Computed values

When TlNaCl$_4$ (P4/nbm, tetragonal) is calculated with r2SCAN, the heat of formation is -1.21 eV/atom.
When Cu3Au-type Cu$_3$Pd is calculated with isotropic Eliashberg theory in PBEsol, the superconducting transition temperature from isotropic Eliashberg theory is 0.0 K.
We ran r2SCAN on Mg2SiO4 (P-3m1) and found that its high-frequency dielectric constant ε$_∞$ is 2.71, its frequency of the lowest Γ-point optical mode is 154 cm^-1 and its wavenumber of the highest vibrational mode at the Brillouin zone center with TO–LO splitting is 1085 cm^-1.
We ran r²SCAN+D4 on LiCuWSe4 (I222) and found that its smallest separation ΔE$_{min}$ to the next band for near-edge hole states is 0.21 eV, its smallest principal effective mass of holes is 0.84 m₀, its vertical energy spacing from the valence band edge to the next band below is 0.80 eV, its in-plane hole effective mass anisotropy (max/min) is 59.5 and its smallest effective mass of holes parallel to the layers is 0.84 m₀.
We ran PBEsol on Ag$_2$Na$_2$KCl$_5$ (I4/mmm, tetragonal) and found that its high-frequency dielectric constant ε$_∞$ is 3.58, its frequency of the lowest Γ-point optical mode is 23 cm^-1, its wavenumber of the highest vibrational mode at the Brillouin zone center with TO–LO splitting is 268 cm^-1 and its vibrational frequency of silver moving in phase with its own copies is 48 cm^-1.
We ran PBE on PdGaO2 (R-3m) and found that its average volume per atom is 11.7 Å³/atom.
When Ga2GeTe (I-42d) is calculated with r2SCAN, the density is 5.32 g/cc, the energy relative to the most stable decomposition products is -19 meV per atom and the atomization energy per atom is 3.20 eV/atom.
We ran r2SCAN on YSb$_3$ (Pm$\bar{3}$m, cubic) and found that its spectral width of the hyperbolic region is 0.00 eV, its C* is 5, its lightness L* is 89, its a* (CIE 1976 L*a*b*) is 0.00, its CIE b* is 5 and its lowest of the three principal plasma energies is 7.64 eV.
We ran PBEsol on Ti2MoGa (Fm-3m) and found that its logarithmic average phonon frequency ω$_{log}$ is 20.7 meV and its λ$_{ep}$⟨(ħω)²⟩ is 195 meV².
When B2 HgLa is calculated with r²SCAN+rVV10, the maximum local moment m$_{max}$ is 0.19 μ_B, the magnetisation μ$_{0M}$ is 0.08 T, the Fermi-level spin polarization magnitude is 41 % and the energy of the lowest non-ferromagnetic order relative to the ferromagnetic state is 19 meV per magnetic atom.
When La$_3$KO$_2$N$_2$ (Cm, monoclinic) is calculated with r²SCAN+rVV10, the average volume per atom is 18.4 Å³/atom.
We ran r²SCAN, for one domain at 0 K on Na$_2$SiO$_3$ (Cmc2$_1$, orthorhombic) and found that its absolute value of the piezoelectric charge constant d$_{33}$ along the c axis is 5.7 pC/N.
We ran r2SCAN on Li$_3$Ge$_4$Cl$_{11}$ (P$\bar{1}$, triclinic) and found that its total magnetic moment per atom is 0.00 μ_B/atom.
We ran HSE06+D3 on double perovskite NbScBa$_2$O$_6$ and found that its total magnetic moment per atom is 0.00 μ_B/atom.
We ran Boltzmann equation in PET-MAD (on a structure that the potential relaxed and DFT didn't) on Na$_4$K$_2$S$_3$ (I4/mmm, tetragonal) (temperature: 300) and found that its mean LTC at room temperature (phonon Boltzmann equation, machine-learned force field) is 2.40 W m-1 K-1, its highest principal lattice thermal conductivity at room temperature from the Peierls–Boltzmann equation with a machine-learned force field is 2.70 W m-1 K-1, its LTC in the most thermally resistive direction at room temperature from the phonon Boltzmann equation with MLIP force constants is 1.70 W m-1 K-1, its max/min LTC anisotropy at room temperature (MLIP-BTE) is 1.57, its directionally averaged lattice thermal conductivity κ$_L$ of the isotopically pure crystal at room temperature from the phonon BTE with an ML potential is 2.40 W m-1 K-1 and its mean frequency-normalised phonon linewidth at room temperature from MLIP-based Boltzmann transport is 3.0 %.
When PtBaBr$_6$ (F$\bar{4}$3m, cubic) is calculated with r²SCAN+rVV10, averaged at 300 K, the average effective mass of holes is 1.44 m₀.